Computed values

## orthorhombic Ge₄Si (Imm2, orthorhombic)
GFN1-xTB (tight binding) results
atomic volume: 23.9 Å^3/atom

## hexagonal RbKBa₆ (P-6m2, hexagonal)
DFT-PBEsol results
atomic volume: 62.9 Å^3/atom